Calculated properties

Calculations on Cu7Fe (space group I4/mmm) with PBEsol yield a net magnetization of 0.00 μB/atom. Calculations on cadmium mercury sulfide (Cd6HgS7) (space group R3m) with Stillinger-Weber (force field) (remark: without LO-TO splitting) yield a highest Γ-point phonon frequency of 382 1/cm. With r2SCAN, we obtain for intermetallic BaAl4 (space group I4/mmm) a lattice parameter a of 4.559 Å, a unit-cell parameter c of 11.33 Å, a ρ of 3.458 g/cm3, a nearest-neighbor distance averaged over all atoms of 2.869 Å, a shortest Ba–X distance (X in the first shell) of 3.497 Å and a longest Ba bond length in the first coordination shell of 3.636 Å. Experimentally, BaAl4 (I4/mmm) has a = 4.566 Å (BaAl4 type) and a density of 3.54 g/cm³ (X-ray density). Calculations on strontium chromium oxide (SrCrO2) (space group P4/mmm) (+1% biaxial strain in the (100) plane) with PBEsol yield a net magnetization of 0.00 μB/atom. Calculations on Hf2TiS5Se (space group P3m1) with r²SCAN+D3(BJ) (remark: doubtful: the gap is so narrow that the bands may be inverted) yield a harmonic average of the effective mass of holes over crystal directions of 0.315 m0. Calculations on SnI2O3S2 (space group P3121) with TM yield a harmonic average of the effective mass of holes over crystal directions of 1.271 m0. With HSE06, we obtain for MgZr3Ir2NiIn2 (space group Amm2) an average DOS within approximately ±0.2 eV of the Fermi level of 0.434 states/eV per atom. Calculations on intermetallic Zr2Ta2NbRu (space group C2/m) with r2SCAN yield a ΔHf of -0.27 eV/atom. Calculations on Na2Hg2GeSn (space group P-6m2) with r²SCAN+SOC yield an average DOS within approximately ±0.2 eV of the Fermi level of 0.296 states/eV per atom. Calculations on TiTa2NiSi4 (space group Pmm2) (at 1.5 GPa) with PET-OMat-S (machine-learned potential) yield a volume of 14.6 Å³/atom. With rev-vdW-DF2, we obtain for CrMn3Te8 (space group R-3m) a calculated electronic band gap of 0.00 eV. With r2SCAN, we obtain for Sn3Ge2Si7 (space group Cm) (+2.4% uniaxial strain along [001], other dimensions held) a nearest-neighbor distance averaged over all atoms of 2.449 Å, a shortest Sn–X distance (X in the first shell) of 2.560 Å and a longest Sn bond length in the first coordination shell of 2.776 Å. With PET-OMAD-S (machine-learned potential), we obtain for Cd4HgSTe4 (space group R3m) a B0 of 42 GPa. With HSE06, we obtain for zirconium oxide (ZrO2) (space group P42/nmc) (+0.75% shear strain between [001] and [110]) a me* of 0.79 m0. Calculations on intermetallic Ti8Ir (space group I4/mmm) (at 12 GPa) with GFN1-xTB (tight binding) yield a volume of 15.8 Å³/atom. With HSE06+D3, we obtain for C5H8Te3 (space group C2/c) a lattice parameter a of 11.90 Å, a cell length b of 8.664 Å, a unit-cell parameter c of 9.937 Å, a ρ of 2.970 g/cm3, a nearest-neighbor distance averaged over all atoms of 1.327 Å and a β (conventional cell) of 100.2 °. With PBEsol+DMFT, we obtain for intermetallic CrPd2Rh (space group P4/mmm) (on the lattice of CrNi2Rh) a highest long-lived on-site d-electron moment in the paramagnetic (PM) phase of 2.291 Bohr magnetons and a largest instantaneous d-shell magnetic moment of 2.943 Bohr magnetons. Calculations on intermetallic FeIn4 (space group Im-3m) with TPSS yield a calculated electronic band gap of 0.00 eV. Calculations on antifluorite Mg2C (-0.75% biaxial strain in the (001) plane) with r2SCAN (remark: doubtful) yield a me* of 0.27 m0. Calculations on intermetallic AgCo7 (space group P-6m2) with HSE06 (remark: doubtful: the cell isn't fully relaxed) yield a calculated electronic band gap of 0.00 eV. Calculations on palladium platinum bismuth telluride (PdPt2BiTe) (space group P21/m) with WC (remark: doubtful: it includes the strain energy of another functional's geometry) yield a ΔHf of -0.17 eV/atom. With rev-vdW-DF2, we obtain for Fe4STe3 (space group P4mm) (+3% biaxial strain in the (001) plane) a volume of 20.8 Å³/atom. Calculations on C5H4N2O3Se2 (space group P-1) (on the lattice of C5H4N2O3S2) with r²SCAN+D3(BJ) yield a calculated smallest direct gap of 2.397 eV. Calculations on IrNi2Ge4 (space group R-3m) with optB88-vdW yield an average DOS within approximately ±0.2 eV of the Fermi level of 0.349 states/eV per atom. Calculations on intermetallic Cu7AuIn (space group Imm2) with PBEsol yield a volume of 13.1 Å³/atom. With MS0, we obtain for NaAgIn2Se4 (space group Ama2) a calculated electronic band gap of 0.00 eV. Calculations on intermetallic Ta3Ni (space group Cmmm) (at 8 GPa) with r2SCAN yield a volume of 15.5 Å³/atom. With rSCAN, we obtain for lithium magnesium tin sulfide (Li2MgSnS4) (space group I-4) a harmonic average of the effective mass of holes over crystal directions of 0.836 m0. Calculations on Nb5W4Co (space group P4/mmm) with BEEF-vdW yield an average DOS within approximately ±0.2 eV of the Fermi level of 0.760 states/eV per atom. With PBEsol, we obtain for Sn7S6Te (space group R-3m) a calculated electronic band gap of 0.00 eV. With HISS, we obtain for ScKSnS4 (space group Imma) (remark: doubtful) a harmonic average of the effective mass of holes over crystal directions of 1.476 m0. Calculations on intermetallic Ta6IrRh (space group Pm-3) with r2SCAN yield a calculated electronic band gap of 0.00 eV.